{"compound": "HfSb2", "space_group": "No. 58", "system": "r2SCAN-relaxed structure, c < a < b", "method": "HSE06", "ρ₀λ product along a (constant mean free path approximation) [×10⁻¹⁶ Ω m²]": 141, "product of bulk resistivity and electron mean free path for current along b, with constant mean free path [×10⁻¹⁶ Ω m²]": 71.9, "product of bulk resistivity and electron mean free path for current along c, with constant mean free path [×10⁻¹⁶ Ω m²]": 83.7, "constant-mean-free-path ρλ (harmonic mean over the three principal axes) [×10⁻¹⁶ Ω m²]": 91.1}
{"compound": "rutile TiO2 with 4 Ti replaced by Ta, plus 1 Ti vacancy, per 16 formula units", "system": "most stable ordering identified (C2), optimized at zero stress, undistorted rutile axes labeled so that a ≤ b", "method": "PBEsol", "remark": "not checked against measurements; the rutile cell can't hold a distortion that may lower it; functionals disagree on whether it's polar; the cell is polar, so this may be a frozen ferroelectric's response; undoped rutile TiO2 comes out much too soft; includes local shifts around the defects", "ionic polarisation using formal charges [μC/cm2]": 4.9}
{"compound": "gas-phase dissociation Ti(OEt)4⁺ → Ti(OEt)3⁺ + OEt", "method": "ωB97M-V//ωB97X-D3(BJ)", "remark": "not checked against measurements; a structure keeps a stray imaginary mode", "E_diss at 0 K [eV]": 1.85}
{"compound": "bond scission of adsorbed NHN that gives N2* and H* on ruthenium (10-15)", "method": "rev-vdW-DF2", "N–H distance in the transition state, breaking bond [Å]": 1.45, "transition-state imaginary-mode wavenumber with immobile slab atoms, sign dropped [cm-1]": 1192, "net charge on the adsorbate at the saddle point (Bader partitioning) [e]": -1.00, "ZPVE correction to the forward barrier height [eV]": -0.18}
{"compound": "gaseous AlH2(CH3CH(CH3)O)", "method": "PBE0-D3(BJ)", "distance from the Al center to the coordinated O atom [Å]": 1.687, "distance from the Al center to the coordinated H atom [Å]": 1.584, "IAO atomic charge at the Al center [e]": 0.96, "Q_Bader(Al), central atom [e]": 2.31}
{"compound": "HF on the α-cristobalite SiO2(101) facet with 4.9 OCH3 moieties per nm²", "system": "adsorbed without dissociation, 0.61/nm²", "method": "r2SCAN+rVV10", "remark": "not checked against measurements", "E_ads (negative for stable adsorption) [eV]": -0.56}
{"compound": "amorphous InGaZnO4", "system": "Zn atom (bonded to 4 O; to 5 O without the defect; 2.41 Å from the defect) at interstitial H (charge -1; as a hydroxyl; nearest metals Zn at 2.4 Å, Zn at 2.4 Å, Zn at 2.4 Å, Zn at 2.9 Å and Zn at 3.0 Å)", "method": "r2SCAN", "remark": "such values missed their lab check; a learned potential made the glass; metals trap two of the electrons, and in HSE06 such forms are almost never as stable as charge +1; includes a lasting rearrangement of the glass; the sign means little, as η is near 1", "C_Q (e²qQ/h) of ⁶⁷Zn [MHz]": -16.3, "electric field gradient asymmetry parameter": 0.95}
{"compound": "the aqueous cleavage of the Si-Si bond of Si(SiH3)2(OH)-SiH3 (a cluster model of silicon) by acid hydrolysis with H3O⁺", "system": "3 further explicit waters, etchant at 1 mol/L, direct path with no adduct", "method": "r2SCAN-D4/SMD//B3LYP-D4", "remark": "this method missed its lab check; the change with temperature is unreliable; probably too high, as the hydronium must stay beside the bond", "lg(k/s⁻¹) per bond from Eyring theory at 80 °C and c(etchant) = 1 mol/L": -12.3, "lg(k/s⁻¹) per bond from Eyring theory at 160 °C and c(etchant) = 1 mol/L": -9.7}
{"compound": "AlN", "system": "point defect Mg(Al), charge 0, spin 1/2, about C3v symmetry, nucleus: Al with 4 N at 1.84 to 1.91 Å, 3.78 Å from the atom with the most spin, mean of 6 alike", "method": "HSE06", "remark": "the sign means little, as η is near 1", "²⁷Al nuclear quadrupole coupling constant (NQCC) [MHz]": -3.69, "asymmetry parameter η": 0.98}
{"compound": "Al2O3 on In0.5Ga0.5As(110)", "system": "Al atom (bonded to 4 O at 1.75 to 1.96 Å and 1 As at 2.53 Å; 1.7 Å into the amorphous Al2O3 from the interface) in a stack", "method": "HSE06", "remark": "one small model of the interface; the alloy is an ordered stand-in", "q_Al (IAO, ground state) [e]": 1.14}
{"compound": "reaction Ti(CH3CH(CH3)O)4* → Ti(CH3CH(CH3)O)3(CH3C(CH3)O)* + H* on Al-terminated γ-TiAl(110)", "method": "RPBE//rev-vdW-DF2", "activation barrier relative to the adsorbed reactant [eV]": 1.73, "saddle-point energy with respect to the gaseous reactant [eV]": 1.19}
{"compound": "N on O's site in amorphous In-Ga-Zn oxide (In:Ga:Zn = 1:4:1)", "system": "at an O site originally bonded to Ga at 1.82 Å, Ga at 1.83 Å, Zn at 2.02 Å", "method": "HSE06 (relaxed in HSE06)", "remark": "a learned potential made the glass; not checked against measurements, and a related check on crystals missed; one site in one model", "V_O filling energy per ½N2 (charge 0 vacant, -1 occupied, ε_F at the CBM, negative if energy is released) [eV]": -0.03, "V_O filling energy per ½N2 (charge +2 vacant, -1 occupied, ε_F at the CBM, negative if energy is released) [eV]": -1.65}
{"compound": "gas-phase dissociative electron attachment e⁻ + ZrCl2(OMe)2 → ZrCl2(OMe)⁻ + OCH3", "method": "B2GP-PLYP-D3(BJ)//ωB97X-D3(BJ)", "remark": "not checked against measurements", "thermochemical threshold at 0 K [eV]": 4.12}
{"compound": "amorphous In-Zn-O with In:Zn = 2:1", "system": "In atom (bonded to 4 O; 3.34 Å from the defect) at an O vacancy (charge 0; the missing O was bonded to 3 In; nearest metals In at 1.4 Å, In at 2.1 Å, In at 2.4 Å, In at 3.3 Å and In at 3.3 Å)", "method": "HSE06 on r2SCAN geometries", "remark": "such values missed their lab check, which had only other elements; a learned potential made the glass", "¹¹⁵In NQCC (C_Q) [MHz]": -254}
{"compound": "wurtzite GaN", "space_group": "P63mc", "system": "Sb on N's site, charge +1, spin 1/2, about C1 symmetry, nucleus: Ga with 3 N at 1.92 to 1.94 Å and 1 Sb at 2.41 Å, 2.41 Å from the atom with the most spin", "method": "PBEsol on HSE06 geometries", "remark": "the isotropic part lacks core polarization", "A_iso(⁶⁹Ga) [MHz]": -25.6, "⁶⁹Ga anisotropic hyperfine parameter b (A∥ = a + 2b) [MHz]": 6.03}
{"compound": "PO adsorbed on Si-terminated MnP-type RhSi(011) (axes b < a < c)", "method": "rev-vdW-DF2", "q_ads (Bader) [e]": -0.67, "ΔΦ (after minus before adsorption) at one adsorbate per 1.58 nm² [eV]": 0.14, "wavenumber of the stiffest harmonic adsorbate mode [cm-1]": 669}
{"compound": "the reaction TiBr4* + AlCl2* → AlBrCl2* + TiBr3* on Al-terminated Al3Ti(110)", "method": "harmonic transition-state theory on r2SCAN+rVV10//rev-vdW-DF2", "remark": "the same calculation in rev-vdW-DF2 missed its lab check on barriers; may include the slab's own magnetism; the program warned about an electronic state", "base-10 logarithm of the per-site forward rate constant in s⁻¹ at 200 °C and unit coverages": 9.9, "base-10 logarithm of the per-site forward rate constant in s⁻¹ at 300 °C and unit coverages": 10.3, "base-10 logarithm of the per-site forward rate constant in s⁻¹ at 400 °C and unit coverages": 10.6, "log10 k_b (s⁻¹ per site, unit coverages) at 300 °C": 9.9}
{"compound": "reaction Se(SiH3)Cl(g) + e⁻ → SeCl⁻(g) + SiH3(g)", "method": "PBE0-D3(BJ)//ωB97X-D3(BJ)", "remark": "not checked against measurements", "thermochemical threshold at 0 K [eV]": 0.59}
{"compound": "gas-phase ion-pair formation e⁻ + AsMe2 → AsMe⁺ + CH3⁻ + e⁻", "method": "r2SCAN-D4//ωB97X-D3(BJ)", "remark": "not checked against measurements", "thermochemical threshold at 0 K [eV]": 11.23}
{"compound": "cyclo[CH(SiH2)CHCHCHCH]* on Si-terminated C54-TiSi2(111)", "method": "optB88-vdW//rev-vdW-DF2", "remark": "the same calculation in rev-vdW-DF2 missed its lab check", "formation energy E_f with respect to gaseous SiH4, CH4 and H2 [eV]": 5.27}
{"compound": "SiC", "space_group": "F-43m", "system": "Bi on Si's site at the intrinsic stacking fault on (111), charge +1, relative to its site in the bulk on the polar fault's lower-energy side", "method": "PBEsol on rescaled r2SCAN geometries (VASP)", "remark": "not checked against measurements; uncertain by about 0.01 eV from the potential step across the fault", "segregation energy in a hexagonally stacked layer 0.3 Å from the fault centre towards the cation face [eV]": 0.124, "site energy at 2.2 Å from the fault center toward the anion face (hexagonal stacking) [eV]": 0.190, "site energy ΔE in a cubic stacking environment, 2.8 Å from the centre of the planar defect towards the cation-terminated face [eV]": 0.067}
{"compound": "m-HfO2", "system": "H(i)–F(O) center, oxygen site having 3 hafnium neighbours, mean distance 2.08 Å, excess of spin-up over spin-down worth 1 μB at charge +1 and 0 μB at charge 0, charge 0 relaxed to a metastable form", "method": "HISS", "remark": "one charge is never the lowest (negative U); this method missed its lab check", "donor level (+1/0) above E_v [eV]": 6.21, "donor ionization energy (+1/0) [eV]": 0.36}
{"compound": "β-Si3N4", "system": "point defect Ir(Si), net spin moment: 0 μB for charge -3, 1 μB for charge -4", "method": "DD-r2SCAN", "remark": "a lower electronic state was found; an unsure charge correction; such values missed their lab check", "emission bandwidth at 0 K for electron capture by a center of charge -3 [eV]": 0.48, "emission FWHM at 0 K for hole capture in charge state -4 [eV]": 0.49}
{"compound": "amorphous oxide with a metal composition of In:Ga:Zn = 1:3:6", "system": "Ga atom (bonded to 4 O at 1.81 to 1.90 Å), no defects, quench #4", "method": "r2SCAN with semicore states", "remark": "such values missed their lab check; a learned potential made the glass", "quadrupole interaction constant C_Q of the ⁷¹Ga nucleus [MHz]": -15.6}